Q: What does DD-PBE0 give for the O-site N dopant in low-density a-InGaZnO₄ (5.24 g/cc) (on a host O site, original nearest neighbours Ga (1.80 Å), Ga (1.87 Å) and Zn (1.95 Å)) (remark: a learned potential made the glass; not checked against measurements, and a related check on crystals missed; a single hole may be bound too weakly; one site in one model)?
A: The effective correlation energy U is 1.05 eV.